Crystal  Space group  Theory  Result
La$_5$Co$_2$Zn$_2$  Cmce  r2SCAN meta-GGA  bare Drude plasma energy 2.19 eV; lowest-energy plasmon 11.43 eV; plasmonic figure of merit −ε′/ε″ at 633 nm 0.28; opaque-surface solar absorptance α$_{sol}$ 37 %; luminous transmittance of a 10 nm thick film 21 %; spectral width of the hyperbolic regime 0.00 eV
LaGeSi  Imma  r2SCAN meta-GGA  V/N 22.9 Å3/atom
Ce$_4$ZrO$_{10}$  R$\bar{3}$m  r2SCAN meta-GGA  effective mass of electrons in the (001) plane 12 m_e
HfNbSi  P4/nmm  r2SCAN meta-GGA  optical absorption per unit volume of a small spherical particle in water between 400 and 700 nm 12 μm²/μm³; optical absorption per unit volume of a small spherical particle in water between 700 and 1350 nm 4.9 μm²/μm³
Sr$_2$ZnIn$_8$  P4/mmm  r2SCAN meta-GGA  interband contribution to ε$_2$ at 0.5 eV 159; interband contribution to ε$_2$ at 0.75 eV 86; interband contribution to ε$_2$ at 1 eV 51; interband contribution to ε$_2$ at 1.25 eV 47; interband contribution to ε$_2$ at 1.5 eV 31; interband contribution to ε$_2$ at 2 eV 15
NiPdSn  P21/m  r2SCAN meta-GGA  bare Drude plasma energy 4.27 eV; smallest eigenvalue of the unscreened plasma frequency tensor 3.65 eV; lowest-energy plasmon 14.63 eV; plasmonic figure of merit −ε′/ε″ at 633 nm 0.37; opaque-surface solar absorptance α$_{sol}$ 39 %; luminous transmittance of a 10 nm thick film 26 %
Na$_2$LiAlP$_2$  Cmce  r2SCAN meta-GGA  bulk modulus B$_0$ 44 GPa
NbV2Co9  P4/mmm  r2SCAN meta-GGA  optical absorption per unit volume of a small spherical particle in water between 400 and 700 nm 6.9 μm²/μm³; optical absorption per unit volume of a small spherical particle in water between 700 and 1350 nm 2.2 μm²/μm³
TaPt$_8$Al$_2$  C2/m  r2SCAN meta-GGA  per-atom electron population of the occupied Ta(5d) states 3.7; centre of gravity of the occupied Ta 5d states with respect to the Fermi energy -3.63 eV; per-atom electron population of the occupied Pt(5d) states 9.0; centre of gravity of the occupied Pt 5d states with respect to the Fermi energy -3.58 eV; per-atom electron population of the occupied Al(3p) states 2.2; centre of gravity of the occupied Al 3p states with respect to the Fermi energy -4.79 eV
Ta2NiSe4S2  C2/m  r²SCAN+rVV10  interband contribution to ε$_2$ at 3 eV 9.0; interband contribution to ε$_2$ at 5 eV 9.2
Cs$_4$AuCl$_3$  Cmmm  r²SCAN+rVV10  per-atom electron population of the occupied Cs(5p) states 6.0; barycentre of the filled part of the Cs 5p band referenced to the valence band edge E$_v$ -7.27 eV; per-atom electron population of the occupied Au(5d) states 10; barycentre of the filled part of the Au 5d band referenced to the valence band edge E$_v$ -1.15 eV; per-atom electron population of the occupied Cl(3p) states 5.8; barycentre of the filled part of the Cl 3p band referenced to the valence band edge E$_v$ -1.70 eV
K$_2$Mg$_5$Pb$_3$  I4/mmm  r2SCAN meta-GGA  bare Drude plasma energy 1.86 eV; smallest eigenvalue of the unscreened plasma frequency tensor 0.42 eV; lowest-energy plasmon 9.89 eV; opaque-surface solar absorptance α$_{sol}$ 48 %; luminous transmittance of a 10 nm thick film 16 %; spectral width of the hyperbolic regime 0.16 eV
Ca$_2$LaTaN$_4$  Pmn2$_1$  r2SCAN meta-GGA  electron density-of-states effective mass 1.3 m_e; effective density of states in the conduction band at 300 K 3.5e+19 cm⁻³; spacing of the two lowest CBs 0.29 eV; effective mass (holes) 2.3 m_e; valence-band density-of-states effective mass 3.7 m_e; 300 K effective density of valence-band states N$_V$ 1.8e+20 cm⁻³
La$_2$NiAu$_3$Ge$_4$  P$\bar{4}$m2  r2SCAN meta-GGA  nearest-neighbour bond length d(Au–Ge) 2.53 Å; nearest-neighbour bond length d(Ni–Ge) 2.53 Å; nearest-neighbour bond length d(La–Ni) 3.33 Å
Sr$_2$YInS$_5$  Cmc2$_1$  HSE06 hybrid DFT  calculated energy gap 2.83 eV
Ac$_2$ReO$_5$  I4/m  r²SCAN shifted to the HSE06 gap  n$_∞$ 2.22; ε$_{inf}$ 4.95; index of refraction at 589 nm 2.36; static electronic birefringence 0.152; double refraction for 589 nm light 0.163; direct absorption onset at α = 1 μm⁻¹ 2.26 eV
MgPdAg  Cm  r2SCAN meta-GGA  interband contribution to ε$_2$ at 3 eV 7.1; interband contribution to ε$_2$ at 5 eV 3.9
ThV$_2$O$_6$  C2/m  r²SCAN+U shifted to the HSE06 gap  n$_∞$ 2.23; ε$_{inf}$ 4.99; index of refraction at 589 nm 2.34; static electronic birefringence 0.309; double refraction for 589 nm light 0.399; Abbe number (ν$_d$) 11
Y$_3$P$_2$Se  P$\bar{3}$m1  r2SCAN meta-GGA  interband contribution to ε$_2$ at 3 eV 6.6; interband contribution to ε$_2$ at 5 eV 8.5
Ba2 Cs3 Se6 U1  C2/m  r²SCAN+rVV10  E$_{form}$ -1.82 eV per atom
Ba$_2$PtIn$_3$  Cm  r2SCAN meta-GGA  Ba 5d contribution to N(E$_F$) in states per eV per Ba atom 0.28; Pt 5d contribution to N(E$_F$) in states per eV per Pt atom 0.17; In 5s contribution to N(E$_F$) in states per eV per In atom 0.037; In 5p contribution to N(E$_F$) in states per eV per In atom 0.30
Sr2Ag4Zn3Al  P-4m2  r2SCAN meta-GGA  bare Drude plasma energy 5.08 eV; smallest eigenvalue of the unscreened plasma frequency tensor 4.21 eV; lowest-energy plasmon 8.92 eV; plasmonic figure of merit −ε′/ε″ at 633 nm 1.7; opaque-surface solar absorptance α$_{sol}$ 21 %; luminous transmittance of a 10 nm thick film 36 %
RbCrTe$_2$  R3m  r²SCAN+rVV10  Curie point 149 K; magnetic transition temperature (MFA) 403 K; Weiss temperature 403 K; magnon bandwidth 106 meV
cesium manganese ferrocyanide (Cs$_2$MnFe(CN)$_6$)  Fm$\bar{3}$m  r2SCAN meta-GGA  electron band mass 5.10 m_e
Ba$_3$In$_2$P$_4$  C2/c  r²SCAN+rVV10 shifted to the HSE06 gap  n$_∞$ 2.92; ε$_{inf}$ 8.52; index of refraction at 589 nm 3.57; static electronic birefringence 0.194; double refraction for 589 nm light 0.487; direct absorption onset at α = 1 μm⁻¹ 2.09 eV
CoRhPt  I4mm  r2SCAN meta-GGA  Fermi-level density of states 0.64 per eV per atom
YAgSe$_2$  Cm  r²SCAN+SOC  r2SCAN E$_g$ w/ SOC 1.05 eV
LaMg9Rh3  C2/m  r2SCAN meta-GGA  La 5d contribution to N(E$_F$) in states per eV per La atom 2.15; La 4f contribution to N(E$_F$) in states per eV per La atom 0.082; Rh 4d contribution to N(E$_F$) in states per eV per Rh atom 0.66
Zr$_3$Co$_5$B$_2$  P4/mbm  r2SCAN meta-GGA  calculated energy gap 0.00 eV
Sc6SbAs2Te3  C2/m  r2SCAN meta-GGA  bulk modulus B$_0$ 73 GPa
Zr$_2$Ir$_3$Si  R$\bar{3}$m  r2SCAN meta-GGA  calculated energy gap 0.00 eV
Nb$_2$VMo$_2$  R$\bar{3}$m  r2SCAN meta-GGA  V/N 16.0 Å3/atom